crystal	symmetry	case	functional	remark	apparent activation energy for diffusion parallel to c by the Pd vacancy mechanism at 300 °C, formation and migration energies combined [eV]	Arrhenius activation energy of D_c for the Al antisite-vacancy pair at 300 °C, including defect formation and migration [eV]	Arrhenius activation energy of D_c for the Pd antisite-vacancy pair at 300 °C, including defect formation and migration [eV]	effective activation energy for divacancy-mediated diffusion along the c axis at 300 °C (formation + migration) [eV]	effective activation energy of Pd interstitial diffusion along the c axis at 300 °C (formation + migration) [eV]
trigonal Al3Pd2	P-3m1	Al-rich by 0.2 at.%	r2SCAN + dilute-defect thermodynamics	this method missed its lab check on diffusion in compounds; a lower path may exist	3.16	3.16	6.16	4.25	5.61